Computed values

Formula, Symmetry, Case, Functional, Remark, Result
ZnInGaO4, R3m, "Re on In's site, ordered model, charge +1, 3 unpaired electrons, no free-carrier scattering, averaged over directions", r2SCAN + T-matrix and Boltzmann transport, "this method missed its lab check on dopants that give free carriers; the defect's scattering is probably a little low; leaves out scattering by the defect's spin or reorientation; the real, disordered material conducts heat much less well", lattice thermal conductivity at 300 K (1e17 defects/cm³) 24.0 W/(m K); lattice thermal conductivity at 300 K (1e18 defects/cm³) 24.0 W/(m K); lattice thermal conductivity at 300 K (1e19 defects/cm³) 23.8 W/(m K); lattice thermal conductivity at 300 K (1e20 defects/cm³) 22.4 W/(m K); lattice thermal conductivity at 300 K (1e21 defects/cm³) 16.4 W/(m K)
alpha-Ga2O3, R-3c, "C on O's site, charge -1, 1 unpaired electron, no free-carrier scattering, 1e20 defects/cm³", HSE06 (partly with r2SCAN force constants) + T-matrix and Boltzmann transport, the same calculation in r2SCAN missed its lab check on dopants that give free carriers; the defect's scattering is probably a little low; leaves out scattering by the defect's spin or reorientation; the change in the bonds probably reaches beyond the atoms calculated, lattice thermal conductivity at 300 K (perpendicular to c) 13.5 W/(m K); lattice thermal conductivity at 300 K (along c) 14.8 W/(m K)
4H-carborundum, -, "Si-site Ru, 4H structure, h site of the Si sublattice, defect charge +1, 1 unpaired e⁻, 1 × 10^20 defects per cm³, scattering by free carriers omitted, mean over directions", r2SCAN + T-matrix and Boltzmann transport, "this method missed its lab check on dopants that give free carriers; the defect's scattering is probably a little low; leaves out scattering by the defect's spin or reorientation; rough, as its electronic state depends on the k-points; sensitive to a small gap between the defect's levels", lattice thermal conductivity at 300 K (with only the defect's force-constant change) 291 W/(m K)
zinc-blende GaAs, F-43m, "interstitial Zn, charge +1, 1 unpaired electron, no free-carrier scattering, 1e20 defects/cm³", r2SCAN + T-matrix and Boltzmann transport, this method missed its lab check on dopants that give free carriers; the defect's scattering is probably a little low; leaves out scattering by the defect's spin or reorientation, "lattice thermal conductivity at 300 K (with only the defect's force-constant change, as if it had no mass) 30.3 W/(m K)"
wurtzite gallium(III) nitride, #186, "Ga-site Na, 1 × 10^20 defects per cm^3, each with charge +1 and 3 unpaired electrons, no scattering by free carriers, mean over crystal directions", r2SCAN + T-matrix and Boltzmann transport, this method missed its lab check on dopants that give free carriers; the defect's scattering is probably a little low; leaves out scattering by the defect's spin or reorientation; the change in the bonds probably reaches beyond the atoms calculated; sensitive to a small gap between the defect's levels, lattice thermal conductivity at 300 K (free paths limited by boundaries to 20 nm) 14.8 W/(m K); lattice thermal conductivity at 300 K (free paths limited by boundaries to 100 nm) 28.6 W/(m K); lattice thermal conductivity at 300 K (free paths limited by boundaries to 1000 nm) 47.7 W/(m K)
bixbyite indium sesquioxide, #206, "In-site B, C2 In site, +3 charge, spin-polarized with 1 unpaired electron(s), off-site B, phonon–carrier scattering neglected", HSE06 (partly with r2SCAN force constants) + T-matrix and Boltzmann transport, "the same calculation in r2SCAN missed its lab check on dopants that give free carriers; the defect's scattering is probably a little low; leaves out scattering by the defect's spin or reorientation; rough, as it's largely extrapolated to long waves", lattice thermal conductivity at 300 K (1e21 defects/cm³) 4.89 W/(m K)
ZnTe, F-43m, "Fe on Zn's site, neutral, 4 unpaired electrons, 1e20 defects/cm³", r2SCAN + T-matrix and Boltzmann transport, this method missed its lab check; leaves out scattering by the defect's spin or reorientation, lattice thermal conductivity at 300 K (with only the defect's mass change) 18.0 W/(m K); lattice thermal conductivity at 300 K (with only the defect's force-constant change) 17.1 W/(m K)
zinc-blende aluminium phosphide, -, "Zn at an interstitial site, N_defect = 1e20 cm^-3, charge state +2, free-carrier scattering omitted", r2SCAN + T-matrix and Boltzmann transport, this method missed its lab check on dopants that give free carriers; the defect's scattering is probably a little low, "lattice thermal conductivity at 300 K (with only the defect's force-constant change, as if it had no mass) 71.9 W/(m K)"
wurtzite aluminium nitride, #186, "Ni at an interstitial site, spin-1/2 defect with q = +1, phonon-electron scattering omitted, mean over crystal directions", HSE06 (partly with r2SCAN force constants) + T-matrix and Boltzmann transport, the same calculation in r2SCAN missed its lab check on dopants that give free carriers; the defect's scattering is probably a little low; leaves out scattering by the defect's spin or reorientation, lattice thermal conductivity at 300 K (1e17 defects/cm³) 338 W/(m K); lattice thermal conductivity at 300 K (1e18 defects/cm³) 323 W/(m K); lattice thermal conductivity at 300 K (1e19 defects/cm³) 250 W/(m K); lattice thermal conductivity at 300 K (1e20 defects/cm³) 115 W/(m K); lattice thermal conductivity at 300 K (1e21 defects/cm³) 32.7 W/(m K)
beta-Si3N4, P63/m, "Rh on Si's site, charge +1, no free-carrier scattering, 1e20 defects/cm³, averaged over directions", HSE06 (partly with r2SCAN force constants) + T-matrix and Boltzmann transport, the same calculation in r2SCAN missed its lab check on dopants that give free carriers; the defect's scattering is probably a little low; may not be converged in the phonon mesh; this method makes the pure crystal's conductivity far too high, lattice thermal conductivity at 300 K (with only the defect's force-constant change) 87.8 W/(m K)
corundum (aluminium oxide), -, "Al-site Bi, +2 charge state, 1 × 10²⁰ defects per cm³, excluding scattering by free carriers, isotropic average", PBEsol (partly with r2SCAN force constants) + T-matrix and Boltzmann transport, the same calculation in r2SCAN missed its lab check on dopants that give free carriers; the defect's scattering is probably a little low; may not be converged in the phonon mesh, lattice thermal conductivity at 300 K (with only the defect's force-constant change) 31.1 W/(m K)
diamond cubic elemental silicon, -, "substitutional Mn dopant, defect conc. 1E20/cm3, q = +1, 2 unpaired e⁻, excl. free-carrier scattering", PBEsol (partly with r2SCAN force constants) + T-matrix and Boltzmann transport, "the same calculation in r2SCAN missed its lab check on dopants that give free carriers; leaves out scattering by the defect's spin or reorientation; from a small supercell, whose images affect the defect strongly; sensitive to a small gap between the defect's levels", lattice thermal conductivity at 300 K (with only the defect's mass change) 104 W/(m K); lattice thermal conductivity at 300 K (with only the defect's force-constant change) 71.4 W/(m K)
hexagonal indium(III) nitride, -, "O at an interstitial site, orientation-averaged, 1E20 defects/cm3, defect charge +1 e, 1 unpaired e⁻, free-carrier scattering not included", r2SCAN + T-matrix and Boltzmann transport, "this method missed its lab check on dopants that give free carriers; the defect's scattering is probably a little low; leaves out scattering by the defect's spin or reorientation; rough, as an atom is too loosely held to be harmonic", lattice thermal conductivity at 300 K (free paths limited by boundaries to 20 nm) 9.49 W/(m K); lattice thermal conductivity at 300 K (free paths limited by boundaries to 100 nm) 20.1 W/(m K); lattice thermal conductivity at 300 K (free paths limited by boundaries to 1000 nm) 35.6 W/(m K)
zinc-blende aluminium arsenide, #216, "Al-site Ta, N_defect = 1e20 cm^-3, charge state +2, free-carrier scattering omitted", PBEsol (partly with r2SCAN force constants) + T-matrix and Boltzmann transport, "the same calculation in r2SCAN missed its lab check on dopants that give free carriers; the defect's scattering is probably a little low; from a small supercell, whose images affect the defect strongly", lattice thermal conductivity at 300 K (with only the defect's force-constant change) 32.3 W/(m K)